Simulation summary

Compound & Symmetry & System & Functional & Remark & Formation energy [eV] \\
\hline
trigonal Mo3ZrS7Te & P3m1, trigonal & neutral S monovacancy (site 6 of 7), 36-atom cell, from the pure elements & rev-vdW-DF2 & - & 3.5 \\
rhombohedral LaCsTe2 & R-3m, rhombohedral & neutral Te monovacancy, 28-atom cell, from the pure elements & PET-OMat-S (machine-learned potential) & - & 3.7 \\
monoclinic InBi2Se4I & C2/m, monoclinic & neutral antisite In on the Bi sublattice, 24-atom cell, from the pure elements & r2SCAN+SOC & doubtful: it includes the strain energy of another functional's geometry & -0.1 \\
cubic Ta2ZnN4 & Fd-3m, cubic & neutral Zn monovacancy, 28-atom cell, from the pure elements & HSE & doubtful: it includes the strain energy of another functional's geometry & 5.9 \\